First-principles data

When a neutral Ni atom interacting with a neutral Cu atom in vacuum (lowest electronic state found, classical scattering, repulsive part of the potential, vs. center-of-mass energy) is calculated with scalar-relativistic r²SCAN (remark: not checked against measurements), the elastic momentum-transfer cross section Qm at 100 eV is 3.35 Å², the elastic momentum-transfer cross section Qm at 300 eV is 2.11 Å², the elastic momentum-transfer cross section Qm at 1000 eV is 1.11 Å² and the elastic momentum-transfer cross section Qm at 3000 eV is 0.580 Å².
When a Si atom (bonded to 2 H and 2 Cl, and to 3 Mo of the surface) of intact adsorbed SiH2Cl2 on pristine molybdenum (110) substrate (at a coverage of 0.89/nm²) is calculated with r²SCAN on r²SCAN+rVV10 geometries (remark: at best metastable, as a reacted form is lower), the ground-state Bader charge of Si is 1.63 e, the atoms-in-molecules (AIM) charge on Si with the core vacancy present and its charge counted is 0.67 e and the Bader electron gain ΔN of the adsorbate in response to core ionization (overestimates the transferred charge) is 1.03.
When the reaction [C4H10O3Si]H* + MoO2Cl2 → [C4H10O3Si]MoO2Cl* + HCl at a full inhibitor layer of butyltrihydroxysilane (bound by Si(nBu)(OH)3 + OH* → SiC4H11O3* + H2O; 3.6 per nm²) on amorphous Al₂O₃ surface with an OH density of 7.2 nm⁻² (lateral cell area 1.11 nm², under 10 Pa of gas) is calculated with transition-state theory on rev-vdW-DF2//r²SCAN+rVV10 (remark: not checked against measurements; an unconfirmed saddle; one patch of a glass that a learned potential made; the slab has a lower form; with estimated vibrations), the lg(r_net / s⁻¹) per site, competing pathways excluded, T = 250 °C is -3.4, the lg(r_net / s⁻¹) per site, competing pathways excluded, T = 400 °C is -2.7 and the lg(r_net / s⁻¹) per site, competing pathways excluded, T = 550 °C is -2.2.
We ran r2SCAN on an O atom (bonded to 1 In and 3 Zn; 3.28 Å from the defect) at an O vacancy (charge 0; the missing O was bonded to 1 Ga and 3 Zn; nearest metals Zn at 1.4 Å, Zn at 1.6 Å, Zn at 2.0 Å, Ga at 2.5 Å and Zn at 2.9 Å) in amorphous In-Ga-Zn oxide (In:Ga:Zn = 1:3:6) (remark: not checked against measurements; a learned potential made the glass; with the core hole its sign may differ) and found that its initial-state oxygen 1s core-electron binding energy minus its mean value in the film without defects is -0.21 eV and its initial-state O 1s core-level binding energy shift relative to the same atom in the defect-free structure is -0.41 eV.